VPSe (space group Immm) by SevenNet-0 (machine-learned potential) => cell volume per atom 15.3 Å^3/atom
Ca2MgPAs (space group Cmc21) by r2SCAN meta-GGA => direction-averaged hole mass m_h (harmonic mean) 1.101 m₀, shear modulus (VRH average) 33.87 GPa, isotropic Young's modulus in the Voigt–Reuss–Hill (VRH) scheme 83.22 GPa, Poisson's ratio (Voigt–Reuss–Hill average) 0.229, polycrystalline longitudinal sound velocity 5.817 km/s
RbK₂ScBr₆ (space group R3) by MACE-MPA-0 (machine-learned potential) => shear modulus (VRH average) 4.63 GPa, isotropic Young's modulus in the Voigt–Reuss–Hill (VRH) scheme 12.29 GPa, elastic constant C11 19.39 GPa, elastic constant C12 10.54 GPa, elastic constant C13 8.60 GPa, elastic constant C33 14.33 GPa
TiNb (space group I4/mmm) by HISS => computed band gap 0.00 eV